Within r2SCAN, Ti4CrMoFe2 [P4/mmm] is found to have a calculated energy band gap of 0.0 eV.

Within MACE-MPA-0 (machine-learned potential), CdB2O4 [I4/m] is found to have an elastic tensor component C44 of 17.59 GPa, a polycrystalline Poisson's ratio ν (Hill average) of 0.182, a longitudinal acoustic velocity (polycrystalline average) of 4.856 km/s, a vt (polycrystal) of 3.029 km/s and a Debye temperature from elastic constants of 446.9 K.

BiSe2 [P-1] (at 2 gigapascals) was studied in rVV10, where its V/N equals 29 Å3/atom.

Within mBEEF, IrSiP [Pmn21] (-0.75% biaxial strain in the (010) plane) is found to have a V/N of 15 Å3/atom.

A15 Zr3Au (-1.5% isotropic strain within the (111) plane) was studied in PBEsol (remark: doubtful), where its ΔE vs. the undeformed cell equals 5.103 meV/atom.

Na2ZnMnCl6 [R3] (with the lattice vectors of Na2CdMnCl6) was studied in PBEsol (remark: doubtful), where its CBM effective mass equals 1.19 m_e.

ordered In0.5Al0.5P0.5Sb0.5 [Pmmm] (with the lattice vectors of InGaPSb) was studied in WC (remark: doubtful), where its average vF equals 8.580 10⁵ m/s.

Within HSE12s, ZrMo2SiC4 [P3m1] is found to have a calculated energy band gap of 0.0 eV.